Within r²SCAN, Nb5Ta in C2/m is found to have an average distance from the Ta site to its 8 nearest neighbors of 2.868 Å.